Calculated properties

Task: estimate the DFT-r2SCAN result for PtGa8O8 in Fm-3m.
Answer: elastic tensor component C$_{11}$ 352 GPa, elastic tensor component C$_{12}$ 80.6 GPa and elastic tensor component C$_{44}$ 47.9 GPa

Q: What does DFT-r2SCAN give for intermetallic La$_3$Cu$_3$In in Cmcm?
A: The Im ε$_{inter}$ at ħω = 0.5 eV is 84, the Im ε$_{inter}$ at ħω = 0.75 eV is 56, the Im ε$_{inter}$ at ħω = 1 eV is 47, the Im ε$_{inter}$ at ħω = 1.25 eV is 36, the Im ε$_{inter}$ at ħω = 1.5 eV is 27 and the Im ε$_{inter}$ at ħω = 2 eV is 17.

Task: estimate the DFT-r2SCAN result for LiSb4F13 in I-4.
Answer: magnitude of C$_Q$(Sb) 452 MHz and highest nuclear quadrupole resonance frequency of antimony 135 MHz

Task: estimate the r²SCAN with spin–orbit coupling result for rhombohedral lithium indium phosphate.
Answer: energy separation of the spin-split valence bands 0.00 meV, VB spin-splitting coefficient α 0.00 eV Å, SOC-induced conduction-band spin splitting 0.00 meV and spin-splitting strength α in the conduction band 0.00 eV Å